First-principles data

AlGaV2Ti2C2 (space group P-6m2, no. 187) by r²SCAN -> ΔH_f -0.71 eV per atom
Ta4Ir4Sr4Ba3RbO24 (space group P-43m, no. 215) by r²SCAN -> ΔH_f -2.59 eV per atom
FeZr6Br12 (space group R-3) by r²SCAN+rVV10 -> ΔH_f -1.40 eV per atom
Cd2AgBS4 (space group I-42m, no. 121) by r²SCAN -> ΔH_f -0.56 eV per atom
Ir16Ge19B (space group P1, no. 1) by r²SCAN -> ΔH_f -0.32 eV per atom
Ca2Ag2Bi2Ge2(OH)2S7 (space group P21/m) by r²SCAN+rVV10 -> ΔH_f -0.94 eV per atom
InFeZn2O5 (space group P63/mmc, no. 194) by HSE -> ΔH_f -1.62 eV per atom
WTaNaSi4As2P6 (space group Pmma, no. 51) by r²SCAN -> ΔH_f -0.37 eV per atom